First-principles data

V2Pd3Au2 (P-1)
functional: DFT (r2SCAN)
nearest-neighbour V–V distance: 2.64 angstrom
minimum vanadium–palladium bond distance d_min: 2.69 angstrom
nearest-neighbour Pd–Pd distance: 2.71 angstrom
minimum palladium–gold bond distance d_min: 2.77 angstrom

Cs6PtCl2 (Pnnm)
functional: r2SCAN+rVV10
minimum cesium–platinum bond distance d_min: 3.33 angstrom
minimum cesium–chlorine bond distance d_min: 3.47 angstrom